Computed values

With LDA, we obtain for AlN, layered hexagonal, buckling suppressed by constraint, Gd dopant on 16.7% of cation sites (wz (0001) in-plane lattice, ε∥ = -1%, 1 SQS, Al₄₀Gd₈N₄₈) (remark: the same calculation in HSE06 missed its lab check; 4f levels left out) a computed band gap (counting any defect levels) of 2.09 eV.
Calculations on a free pair of neutral yttrium and thallium atoms (lowest electronic state found, relative to the separated-atom limit) with scalar-relativistic r2SCAN (remark: not checked against measurements; lacks spin-orbit coupling, which matters here) yield an interaction energy (1.8 Å apart) of 12.30 eV, an interaction energy (2 Å apart) of 5.363 eV, an interaction energy (2.2 Å apart) of 1.882 eV, an interaction energy (2.4 Å apart) of -0.052 eV and an interaction energy (2.6 Å apart) of -0.977 eV.
Calculations on a free-standing (011) film of 8 cation layers cut from monoclinic (P21/c) Hf0.5Zr0.5O2 (Hf and Zr in alternate planes, at -3% biaxial strain, bare) with r2SCAN+rVV10 (remark: not checked against measurements) yield an effective coordination number in cation layer 1 (counted from the face with the higher vacuum level) of 5.1, an effective coordination number in cation layer 2 (counted from the face with the higher vacuum level) of 6.1, an effective coordination number in cation layer 3 (counted from the face with the higher vacuum level) of 6.7, an effective coordination number in cation layer 4 (counted from the face with the higher vacuum level) of 6.7, an effective coordination number in cation layer 5 (counted from the face with the higher vacuum level) of 6.7 and an effective coordination number in cation layer 6 (counted from the face with the higher vacuum level) of 6.7.
Calculations on Bi₂GaLa in P6/mmm (r²SCAN geometry) with r2SCAN+SOC (remark: without dispersion, so weakly bound layers or chains may lie too far apart) yield a product ρλ of resistivity and mean free path (constant mean free path, along a) of 77.8 ×10⁻¹⁶ Ω m², a product ρλ of resistivity and mean free path (constant mean free path, along c) of 27.1 ×10⁻¹⁶ Ω m² and a product ρλ of resistivity and mean free path (constant mean free path, from the conductivity's mean over directions) of 47.9 ×10⁻¹⁶ Ω m².
Calculations on a Ga atom (bonded to 4 O at 1.83 to 1.89 Å) in amorphous phase of In-Ga-Zn-O with 1:3:2 cation stoichiometry (quenched structure 2, no defects) with r2SCAN with semicore states (remark: such values missed their lab check; a learned potential made the glass) yield a quadrupole coupling C_Q of ⁷¹Ga of 16.7 MHz.
With rev-vdW-DF2, we obtain for Ni(Me-amd)2 adsorbed on Al/Ni-terminated NiAl(110) precovered with 21.9 Ni per nm² (1.64 nm² cell, Me-amd: N,N'-dimethylacetamidinate) (remark: the surface itself rearranges; the program warned about an electronic state) a net Bader charge on the adsorbate of -0.21 e, a work function change on adsorption of -1.58 eV and a highest harmonic wavenumber of the adsorbate of 3042 cm-1.
With CCSD(T)//ωB97X-D3(BJ), we obtain for the gas-phase ion-pair formation e⁻ + SnH2Ph → SnHPh⁺ + H⁻ + e⁻ (remark: not checked against measurements) a thermochemical threshold energy at 0 K of 9.11 eV.
Calculations on the band of the rock of AsH2 bonded to Ge (mixed with the wag of AsH2 bonded to Ge; one mode per cell) at the reacting site after the step AsH3(g) → AsH2* + H* (at two bonded surface atoms (bare Ge and bare Ge)) on otherwise H-covered Ge(110) (1.4 nm² cell) with r2SCAN+rVV10 (remark: not checked against measurements; this method's intensities are noisy on Si and Ge, and weak ones by twofold or more; the product may have lower forms) yield an infrared intensity (per cell, field normal to the surface) of 0.1 km/mol.